DFT results

At the r2SCAN meta-GGA level, HfNb₂Mo (Immm, no. 71) shows a states at the Fermi level of 1.02 per eV per atom.